First-principles data

Calculations on a Ga atom (bonded to 4 O; 2.98 Å from the defect) at an O vacancy (charge +2; the missing O was bonded to 1 In, 1 Ga and 1 Zn; nearest metals Ga at 2.1 Å, Zn at 2.1 Å, In at 2.5 Å, Ga at 3.0 Å and Zn at 3.4 Å) in am-InGaZnO₄ with r²SCAN (remark: such values missed their lab check; a learned potential made the glass) yield a ⁷¹Ga quadrupole coupling constant (C_Q) of -17.2 MHz and a quadrupolar asymmetry of 0.89.